- tetragonal cadmium platinum sulfide CdPt₄S₅ (space group I-4m2, tetragonal): r²SCAN+rVV10 cell volume per atom 19.5 Å³ per atom